First-principles data

r2SCAN+D3(BJ) run on In3GaTeSe3 (space group P3m1, trigonal), point defect Sb_Se (site 1 of 3), 1/12 substitution (remark: doubtful) finished: substitution energy = 1.44 eV
PET-OMat-S (machine-learned potential) run on HfTe2 (space group P-3m1), Ti substituting for Hf, 1 in 9 (remark: doubtful: it includes the strain energy of another functional's geometry) finished: substitution energy = 0.50 eV